{"compound": "gaseous Co(acnac)3", "system": "acnac: 4-methylamino-3-penten-2-onato", "method": "PBE0-D3(BJ)", "electric dipole moment [D]": 2.34, "HOMO eigenvalue [eV]": -5.24, "theoretical HOMO/LUMO gap, ΔEH-L [eV]": 4.50, "E_ZPE [kJ mol⁻¹]": 1222.6, "absolute entropy at 298 K (standard state) [J/(mol K)]": 744, "harmonic IR peak position of the most intense band [1/cm]": 1573}
{"compound": "neutral H atom interacting with a neutral K atom in vacuum", "system": "lowest-energy state found, μ > 0 for K(δ+) polarity", "method": "scalar-relativistic r²SCAN", "μ at 0.05 Å separation [D]": 0.44, "μ at 0.07 Å separation [D]": 0.70, "μ at 0.1 Å separation [D]": 0.91, "μ at 0.125 Å separation [D]": 0.86, "μ at 0.15 Å separation [D]": 0.68, "μ at 0.2 Å separation [D]": -0.14}
{"compound": "gaseous SeMe(vinyl)", "method": "PBE0-D3(BJ)", "electric dipole moment [D]": 1.03, "HOMO eigenvalue [eV]": -6.05, "theoretical HOMO/LUMO gap, ΔEH-L [eV]": 5.77, "E_ZPE [kJ mol⁻¹]": 209.9, "absolute entropy at 298 K (standard state) [J/(mol K)]": 318, "harmonic IR peak position of the most intense band [1/cm]": 1656}
{"compound": "neutral N atom interacting with a neutral I atom in vacuum", "system": "lowest-energy state found, μ > 0 for I(δ+) polarity", "method": "scalar-relativistic r²SCAN", "μ at 0.5 Å separation [D]": 2.60, "μ at 0.6 Å separation [D]": -1.19, "μ at 0.7 Å separation [D]": -1.95, "μ at 0.8 Å separation [D]": -2.28, "μ at 0.9 Å separation [D]": -1.84, "μ at 1 Å separation [D]": 0.27}
{"compound": "gaseous WO(CH3O)Cl3", "method": "ωB97X-D3(BJ)", "dipole moment μ [D]": 3.78}
{"compound": "gaseous AsMe", "system": "name: methylarsenic", "method": "ωB97M-V without VV10//ωB97X-D3(BJ)", "μ [D]": 0.99}
{"compound": "gaseous Pt(C2H5)(MeCp)(CH3)2", "method": "ωB97X-D3(BJ)", "dipole moment μ [D]": 1.54}
{"compound": "gaseous InOI", "system": "name: iodooxoindium", "method": "ωB97M-V without VV10//ωB97X-D3(BJ)", "μ [D]": 4.52}
{"compound": "neutral Ag atom interacting with a neutral Cs atom in vacuum", "system": "lowest-energy state found, μ > 0 for Cs(δ+) polarity", "method": "scalar-relativistic r²SCAN", "μ at 1.4 Å separation [D]": 5.82, "μ at 1.5 Å separation [D]": 6.12, "μ at 1.6 Å separation [D]": 6.34, "μ at 1.8 Å separation [D]": 6.61, "μ at 2 Å separation [D]": 6.79, "μ at 2.2 Å separation [D]": 7.01}
{"compound": "gaseous Ti(C5Me5)(C3H3N2)3 (C3H3N2 has SMILES c1cn[n-]c1)", "system": "from the crystal with space group C2/c, 4 formula units per primitive cell", "method": "rev-vdW-DF2", "dipole moment μ [D]": 4.17, "mean Ti-N bond length [Å]": 2.074, "mean Ti-C bond length [Å]": 2.384}
{"compound": "gaseous IrCl3", "method": "PBE0-D3(BJ)", "electric dipole moment [D]": 0.98, "HOMO eigenvalue [eV]": -7.67, "theoretical HOMO/LUMO gap, ΔEH-L [eV]": 3.01, "E_ZPE [kJ mol⁻¹]": 9.3, "absolute entropy at 298 K (standard state) [J/(mol K)]": 354, "harmonic IR peak position of the most intense band [1/cm]": 418}
{"compound": "gaseous GeClBr3", "system": "name: tribromochlorogermane", "method": "ωB97M-V without VV10//ωB97X-D3(BJ)", "μ [D]": 0.33}
{"compound": "gaseous [Zr(vinyl)4]2", "method": "PBE0-D3(BJ)", "electric dipole moment [D]": 1.51, "HOMO eigenvalue [eV]": -6.50, "theoretical HOMO/LUMO gap, ΔEH-L [eV]": 4.48, "E_ZPE [kJ mol⁻¹]": 864.2, "absolute entropy at 298 K (standard state) [J/(mol K)]": 763, "harmonic IR peak position of the most intense band [1/cm]": 382}
{"compound": "gaseous Al(NH2)2(NMe2)", "method": "PBE0-D3(BJ)", "electric dipole moment [D]": 0.41, "HOMO eigenvalue [eV]": -5.96, "theoretical HOMO/LUMO gap, ΔEH-L [eV]": 5.48, "E_ZPE [kJ mol⁻¹]": 349.5, "absolute entropy at 298 K (standard state) [J/(mol K)]": 397, "harmonic IR peak position of the most intense band [1/cm]": 317}
{"compound": "neutral Ne atom interacting with a neutral La atom in vacuum", "system": "lowest-energy state found, μ > 0 for La(δ+) polarity", "method": "scalar-relativistic r²SCAN", "μ at 0.2 Å separation [D]": -0.69, "μ at 0.25 Å separation [D]": -1.98, "μ at 0.3 Å separation [D]": -1.58, "μ at 0.35 Å separation [D]": -1.44, "μ at 0.4 Å separation [D]": -1.07, "μ at 0.45 Å separation [D]": -0.65}
{"compound": "an isolated pair of neutral Fe and Bi atoms", "system": "lowest electronic state found, positive if the Bi end is positive", "method": "scalar-relativistic r²SCAN", "μ at 2.4 Å separation [D]": -2.67}